| Formula | Symmetry | System | Theory | Remark | Result |
|---|---|---|---|---|---|
| bare α-Al2O3(0001) | - | surface Al atom (bonded to 3 O, and to C of the adsorbate; 0.6 Å above the adsorbate-free surface's top heavy atom) beside reacted GaEt3 (split into C4H10Ga (on Al and O) and C2H5 (on Al)), coverage 0.73 per nm² | HSE06 ΔSCF on r2SCAN+rVV10 geometries | its lab check passed, but had no case like this; other products may be lower | XPS chemical shift of Al 2p3/2 from the substrate component -1.02 eV |
| Pca2₁ Hf0.5Zr0.5O2 with 6.25% Sc on cation sites, compensated by vacancies on 1.56% of O sites | - | single-domain (001) epitaxial film at +2% in-plane biaxial strain, single Hf15Zr15Sc2O63 SQS, 1 ∥ long axis, 3 ∥ polarization defined relative to the fluorite phase | GGA-PBEsol | not checked against measurements | piezoelectric charge constant d33,f of a clamped film, perpendicular to the film plane -5.52 pm/V |
| gaseous MoCl2Br2⁺ | - | cation of: dibromodichloromolybdenum | ωB97M-V//ωB97X-D3(BJ) | - | spin degeneracy of the electronic ground state 2 |
| (110) face of bare tungsten | - | ordered monolayer of the sulfonic acid C12H26O3S (R-SO3H → RSO3* + ½ H2, R = dodecyl), 1-molecule cell, 3.54 molecules/nm² | r2SCAN+rVV10 on rev-vdW-DF2 geometries | this kind of calculation missed its lab check; such changes were mostly too negative | coating-induced work function change -3.26 eV |
| bare Cu(111) | - | Cl atom (in CH3Cl2Si; bonded to Si, and to Cu of the surface) of reacted SiMeCl3 (split into CH3Cl2Si (on Cu) and Cl (on Cu)), coverage 1.14 per nm² | PBEsol ΔSCF on r2SCAN+rVV10 geometries | not checked against measurements; other products may be lower | core-level Cl 2p3/2 binding-energy shift (relative to Cl bonded to Si in gaseous SiMeCl3, after adding the adsorbate-free surface's work function) -2.38 eV |
| a-In–Ga–Zn–O with cation ratio In:Ga:Zn = 2:3:1 | - | Ga atom (bonded to 4 O; to 5 O without the defect; 2.52 Å from the defect) at an O vacancy holding two H (charge 0; as two H on metals; the missing O was bonded to 1 In and 2 Ga; nearest metals Ga at 1.8 Å, In at 2.1 Å, Ga at 2.5 Å, Zn at 3.3 Å and Ga at 3.4 Å) | r²SCAN | not checked against measurements; a learned potential made the glass; with the core hole its sign may differ | Ga 1s binding energy shift in the initial-state approximation, relative to the Ga mean in the pristine film -0.29 eV; initial-state Ga 1s core-level binding energy shift relative to the same atom in the defect-free structure 0.16 eV |
| a-InGaZnO4 | - | H atom (neighbours Zn at 1.63 Å (which has 3 O), Ga at 1.68 Å (4 O); nearest O at 2.49 and 2.50 Å) at an O vacancy holding two H (charge 0; as two H on metals; the missing O was bonded to 2 Ga and 1 Zn; nearest metals Ga at 1.9 Å, Zn at 2.1 Å, Ga at 2.5 Å, Ga at 3.1 Å and Zn at 3.4 Å) | r²SCAN | such values missed their lab check, which had only other elements; a learned potential made the glass | ²H C_Q 0.079 MHz; quadrupole asymmetry parameter η 0.34 |
| hydroxylated wurtzite ZnO(10-10) slab bearing 3.0 terminal OH groups, 3.0 bridging OH groups and 3.0 H2O molecules per square nanometer | - | band of the rock of OH2 bonded to Zn (mixed with the wag of OH2 bonded to Zn; bend of OH bonded to three Zn; 4 modes per cell), A_cell = 1.3 nm² | r2SCAN+rVV10 | not checked against measurements | per-cell infrared absorption intensity for light polarized normal to the surface 72 km/mol |
| Hf1 O2 | No. 29 | Ag_i, at the lowest point of the migration energy curve | GGA-PBEsol | a rival form or path lies close; the supercell may bias an open shell's anisotropy; not checked against measurements | lowest eigenvalue of the elastic dipole tensor in charge state 0 (positive for lattice expansion) 15.7 eV; middle principal value of the elastic dipole tensor P_ij at q = 0 (positive = expands the crystal) 23.5 eV; highest principal component of the elastic dipole tensor, P_max (charge state 0, positive for expansion of the host) 30.8 eV |
| AlN(10-10) with all Al on-top sites singly occupied by NH2 and all N on-top sites by H | - | band of the antisymmetric C-H stretch of CH3 bonded to N (the higher in wavenumber of 2 such; 2 modes per cell) at the reacting site after the step N-H* + Hf(NEtMe)4 → N-Hf(NEtMe)3* + HNEtMe, A_cell = 0.9 nm² | GGA-PBEsol | the product may have lower forms | mean harmonic wavenumber weighted by IR intensity 2996 1/cm |
| gaseous trifluoroacetic acid (CF3COOH) | - | C atom (bonded to 2 O and C), isolated-molecule calculation | RPBE ΔSCF on r2SCAN+rVV10 geometries | - | C 1s XPS binding energy on the vacuum scale with single-line experimental calibration 296.01 eV; C 1s binding energy shift relative to C bonded to 4 H in gas-phase CH4 5.17 eV |
| beta-Si3N4 | - | B_Si-C_N pair, charge +1, spin 1/2, on the N site with 3 Si at a mean 1.73 Å, about C1 symmetry, nucleus: Si with 3 N at 1.72 to 1.73 Å and 1 C at 1.88 Å, 1.88 Å from the atom with the most spin | HSE | the isotropic part lacks core polarization | eigenvalue of A(²⁹Si) closest to zero 31.6 MHz; intermediate-magnitude principal value of the ²⁹Si hyperfine tensor 36.6 MHz; silicon-29 hyperfine interaction along the principal axis of strongest coupling 40.6 MHz |
| Si dangling bond (backed by two N and one O) with P in place of the Si near the interface of Si4O5N2 on Si(001) | - | 1.9 Å from interface 1 on the amorphous Si4O5N2 side | r²SCAN | one site in one model; not checked against measurements | passivation reaction energy (negative if exothermic) exchanging atoms with black P and Si (Fermi level at mid-gap of Si) 1.08 eV |
| gas-phase dissociation InBr3(thf) → InBr2(thf) + Br | - | thf: tetrahydrofuran | ωB97M-V//ωB97X-D3(BJ) | not checked against measurements | bond dissociation energy (BDE) at 0 K 3.39 eV |
| CF3CO adsorbed on Ir(111) | - | - | rev-vdW-DF2 | - | shortest interfacial O–Ir bond, adsorbate O to surface Ir 2.16 Å; shortest interfacial C–Ir bond, adsorbate C to surface Ir 1.96 Å; r(O–C) within the adsorbate 1.26 Å; carbon–carbon bond length in the adsorbate 1.55 Å; longest C–F bond in the adsorbed species 1.35 Å |
| gaseous MoCp2Cl2 | - | name: dichlorobis(cyclopentadienyl)molybdenum | binary-encounter-Bethe (BEB) theory on Hartree-Fock orbitals with an ωB97M-V threshold | not checked against measurements; Hartree-Fock's electronic state may differ from DFT's | peak total electron-impact ionisation cross-section 32.9 Å²; electron kinetic energy at the ionisation cross-section peak (E_peak) 72 eV |